formula; symmetry; case; functional; filled surface-state position with respect to the VB maximum [eV]; E_CBM − ESS (lowest unoccupied surface state) [eV]; half the trace of the surface stress tensor (tensile positive) [N/m]
Mg3ZnO4; R-3m; (01-12) face, top layer a half layer of O, then a half layer of Mg, a half layer of O and MgZn; r²SCAN; 1.57; 0.59; 0.0